First-principles data

With r²SCAN, we obtain for fcc Cu Σ9 (114)[1-10] symmetrical tilt grain boundary with Ag impurity (one solute atom per 1.08 nm²) (remark: only its sign was checked against measurements) a Rice-Wang change in the work of separation per solute atom (negative if embrittling) (solute at its most stable site on either fracture surface) of -0.27 eV and a change in the work of separation per area (solute at its most stable site on either fracture surface) of -0.04 J/m².
With RPBE, we obtain for Sn at the Rh Σ11 (113) symmetric tilt GB with [1-10] tilt axis (fcc) (one solute atom per 0.84 nm²) (remark: only its sign in r2SCAN was checked against measurements) a Rice-Wang change in the work of separation per solute atom (negative if embrittling) (solute left where the cleavage finds it) of -1.20 eV.
With r²SCAN, we obtain for substitutional Ti on Si sites at the (110) twin boundary of MnP-type NiSi (one solute atom per 0.68 nm²) (remark: not checked against measurements; the fracture surfaces are metastable) a Rice-Wang change in the work of separation per solute atom (negative if embrittling) (solute at its most stable site on either fracture surface) of 0.29 eV, a change in the work of separation per area (solute at its most stable site on either fracture surface) of 0.07 J/m² and a free-surface segregation energy from a substitutional site in bulk NiSi (negative if bound) (solute at its most stable site on either fracture surface) of -0.66 eV.
Calculations on Ta at the Σ7 (0001) twist grain boundary in hcp Ru (one solute atom per 1.33 nm²) with RPBE (remark: only its sign in r2SCAN was checked against measurements) yield a Rice-Wang change in the work of separation per solute atom (negative if embrittling) (solute left where the cleavage finds it) of 0.04 eV.
With RPBE, we obtain for interstitial fluorine at the (113) twin boundary in C54 TiSi$_2$ (one solute atom per 0.72 nm², with a the shortest axis and c the longest) (remark: not checked against measurements; the fracture surfaces are metastable) a Rice-Wang change in the work of separation per solute atom (negative if embrittling) (solute left where the cleavage finds it) of -1.89 eV.
Calculations on N at the Σ19 (116)[1-10] STGB in bcc Mo (one solute atom per 0.61 nm²) with r²SCAN (remark: only its sign was checked against measurements) yield a Rice-Wang change in the work of separation per solute atom (negative if embrittling) (solute left where the cleavage finds it) of -0.48 eV and a change in the work of separation per area (solute left where the cleavage finds it) of -0.13 J/m².
With GGA-PBEsol, we obtain for hydrogen interstitial at the coincident-site interface joining CoAl(110) to the Si-terminated 3C-SiC(111) face (one solute atom per 0.90 nm², matched at 8:11 surface cells, rotated by 12.4°, SiC strained by 3.1% and -3.3%) (remark: the same calculation in r2SCAN missed its lab check; an idealized interface, with no sites tried inside the SiC; the host has moments that may be an artifact; the interface was relaxed in a higher electronic state) a Rice-Wang change in the work of separation per solute atom (negative if embrittling) (solute on the CoAl fracture surface) of -0.71 eV.
Calculations on C at the Ir(111)/N-terminated wurtzite AlN(000-1) coincidence interface (one solute atom per 0.77 nm², matched at 4:3 surface cells, rotated by 30°, AlN strained by 1% and 1%) with GGA-PBEsol (remark: the same calculation in r2SCAN missed its lab check; an idealized interface, with no sites tried inside the AlN) yield a Rice-Wang change in the work of separation per solute atom (negative if embrittling) (solute on the Ir fracture surface) of -1.80 eV.
Calculations on W at the Mo(110)/TaN(0001) coincidence interface with N-terminated WC-type TaN (one solute atom per 1.05 nm², matched at 15:14 surface cells, rotated by 0.4°, TaN strained by 1.4% and -0.7%) with GGA-PBEsol (remark: the same calculation in r2SCAN missed its lab check; an idealized interface, with no sites tried inside the TaN; the fracture surfaces are metastable) yield a Rice-Wang change in the work of separation per solute atom (negative if embrittling) (solute on the Mo fracture surface) of 0.02 eV.
Calculations on Ru at the Cu/TiN coincidence phase boundary with (111) planes facing each other and N-terminated TiN (one solute atom per 0.66 nm², matched at 4:3 surface cells, rotated by 30°, TiN strained by -2.4% and -2.4%) with RPBE (remark: the same calculation in r2SCAN missed its lab check; an idealized interface, with no sites tried inside the TiN; the two sides sheared, so it depends on the coverage) yield a Rice-Wang change in the work of separation per solute atom (negative if embrittling) (solute on the Cu fracture surface) of 0.48 eV.
Calculations on Co at the coincidence interface of Rh(111) with cubic (3C) SiC(111) terminated by Si (one solute atom per 0.75 nm², matched at 4:3 surface cells, rotated by 30°, SiC strained by 0.7% and 0.7%) with RPBE (remark: the same calculation in r2SCAN missed its lab check; an idealized interface, with no sites tried inside the SiC; the conductor would break within itself first; includes a transfer of charge that parted faces wouldn't have) yield a Rice-Wang change in the work of separation per solute atom (negative if embrittling) (solute on the SiC fracture surface) of 0.08 eV.
With r²SCAN, we obtain for Cr at the Cu/β-Si$_3$N$_4$ coincidence phase boundary, (111) plane of Cu against (0001) plane of β-Si$_3$N$_4$ (one solute atom per 0.50 nm², matched at 9:1 surface cells, rotated by 0°, Si3N4 strained by -0.3% and -0.3%) (remark: this method missed its lab check; an idealized interface, with no sites tried inside the Si3N4; the conductor would break within itself first; the fracture surfaces are metastable) a Rice-Wang change in the work of separation per solute atom (negative if embrittling) (solute on the Cu fracture surface) of 0.41 eV and a change in the work of separation per area (solute on the Cu fracture surface) of 0.13 J/m².
Calculations on Cl in place of an interfacial Ni atom in the NiAl(110)/Ru(0001) coincidence cell (one solute atom per 0.93 nm², matched at 8:15 surface cells, rotated by 30°, Ru strained by -0.2% and -2.2%) with GGA-PBEsol (remark: the same calculation in r2SCAN missed its lab check; an idealized interface, with no sites tried inside the Ru; the conductor would break within itself first) yield a Rice-Wang change in the work of separation per solute atom (negative if embrittling) (solute on the Ru fracture surface) of -2.79 eV.
With GGA-PBEsol, we obtain for N at the coincidence interface of Ru(0001) with N-terminated TiN(111) (one solute atom per 1.01 nm², matched at 16:13 surface cells, rotated by 13.9°, TiN strained by 0.3% and 0.3%) (remark: the same calculation in r2SCAN missed its lab check; an idealized interface, with no sites tried inside the TiN) a Rice-Wang change in the work of separation per solute atom (negative if embrittling) (solute on the Ru fracture surface) of -2.63 eV.
Calculations on interstitial N at the Σ7 (321)[-111] symmetric tilt grain boundary in CsCl-type RuAl (one solute atom per 1.00 nm²) with r²SCAN (remark: not checked against measurements; the host has moments that may be an artifact) yield a Rice-Wang change in the work of separation per solute atom (negative if embrittling) (solute at its most stable site on either fracture surface) of -0.77 eV, a change in the work of separation per area (solute at its most stable site on either fracture surface) of -0.12 J/m² and a free-surface segregation energy from an interstitial site in bulk RuAl (negative if bound) (solute at its most stable site on either fracture surface) of -1.47 eV.
With GGA-PBEsol, we obtain for W at the Ir/TiN coincidence phase boundary with (111) planes facing each other and Ti-terminated TiN (one solute atom per 1.02 nm², matched at 16:13 surface cells, rotated by 13.9°, TiN strained by 0.8% and 0.8%) (remark: the same calculation in r2SCAN missed its lab check; an idealized interface, with no sites tried inside the TiN; the conductor would break within itself first) a Rice-Wang change in the work of separation per solute atom (negative if embrittling) (solute on the TiN fracture surface) of 4.10 eV.
Calculations on Ru segregant at the Ti-terminated Mo(110)/TiN(111) coincidence interface (one solute atom per 0.98 nm², matched at 14:13 surface cells, rotated by 0.8°, TiN strained by 0.2% and -2.7%) with RPBE (remark: the same calculation in r2SCAN missed its lab check; an idealized interface, with no sites tried inside the TiN) yield a Rice-Wang change in the work of separation per solute atom (negative if embrittling) (solute on the Mo fracture surface) of -0.03 eV.
Calculations on N at the coincidence-site interface formed by joining Ir(111) to Ti(0001) (one solute atom per 1.02 nm², matched at 16:13 surface cells, rotated by 13.9°, Ti strained by 2.7% and 2.7%) with GGA-PBEsol (remark: the same calculation in r2SCAN missed its lab check; an idealized interface, with no sites tried inside the Ti; the interface's composition is only metastable; a lower structure may exist; the conductor would break within itself first) yield a Rice-Wang change in the work of separation per solute atom (negative if embrittling) (solute on the Ir fracture surface) of 1.73 eV.
With RPBE, we obtain for interstitial H at the metastable form of the Σ5 (310)[001] symmetric tilt grain boundary in θ-CuAl2 (one solute atom per 0.91 nm²) (remark: not checked against measurements; a lower structure may exist) a Rice-Wang change in the work of separation per solute atom (negative if embrittling) (solute left where the cleavage finds it) of -0.11 eV.
Calculations on an interstitial O atom at the TiN(111)/Al$_3$Sc(111) coincidence interface with Ti termination on the TiN side (one solute atom per 0.87 nm², matched at 1:4 surface cells, rotated by 0°, TiN strained by -3.4% and -3.4%) with r²SCAN (remark: this method missed its lab check; an idealized interface, with no sites tried inside the TiN; the conductor would break within itself first) yield a Rice-Wang change in the work of separation per solute atom (negative if embrittling) (solute on the TiN fracture surface) of -1.95 eV and a change in the work of separation per area (solute on the TiN fracture surface) of -0.36 J/m².
Calculations on Al at the coincidence interface of Mo(110) with Ru(0001) (one solute atom per 1.05 nm², matched at 15:16 surface cells, rotated by 24.7°, Ru strained by 3% and 0.9%) with RPBE (remark: the same calculation in r2SCAN missed its lab check; an idealized interface, with no sites tried inside the Ru) yield a Rice-Wang change in the work of separation per solute atom (negative if embrittling) (solute on the Mo fracture surface) of -0.50 eV.
Calculations on substitutional Ni on the Sc site at the Σ5 (210)[001] symmetric tilt grain boundary in L1₂-ordered Al$_3$Sc (one solute atom per 1.12 nm²) with RPBE (remark: not checked against measurements) yield a Rice-Wang change in the work of separation per solute atom (negative if embrittling) (solute at its most stable site on either fracture surface) of 0.08 eV.
With r²SCAN, we obtain for C in place of Si at the Σ3 (111)[1-10] symmetric tilt boundary of CaF2-structure NiSi$_2$ (one solute atom per 0.88 nm²) (remark: not checked against measurements) a Rice-Wang change in the work of separation per solute atom (negative if embrittling) (solute at its most stable site on either fracture surface) of -0.71 eV, a change in the work of separation per area (solute at its most stable site on either fracture surface) of -0.13 J/m² and a free-surface segregation energy from a substitutional site in bulk NiSi2 (negative if bound) (solute at its most stable site on either fracture surface) of -0.76 eV.
Calculations on Ag at the coincidence interface of Cu(111) with Si-terminated 3C-SiC(111) (one solute atom per 0.72 nm², matched at 13:9 surface cells, rotated by 13.9°, SiC strained by -1.4% and -1.4%) with r²SCAN (remark: this method missed its lab check; an idealized interface, with no sites tried inside the SiC; the conductor would break within itself first; includes a transfer of charge that parted faces wouldn't have) yield a Rice-Wang change in the work of separation per solute atom (negative if embrittling) (solute on the SiC fracture surface) of -0.37 eV and a change in the work of separation per area (solute on the SiC fracture surface) of -0.08 J/m².